V2O5 [Pnma] / r²SCAN+rVV10 / DOS effective mass m*_DOS (holes): 9.2 m_e / effective density of states at the valence band edge at room temperature: 7e+20 cm⁻³ / energy offset between the first and second valence bands: 0.00 eV
CaYb(CN2)Cl2 [Cm] / r²SCAN shifted to the HSE06 gap / refractive index n for 589 nm light polarised at 26° to the c axis: 1.85 / index of refraction for b-polarized light (589 nm): 1.87 / principal refractive index at 589 nm (18° from a): 2.11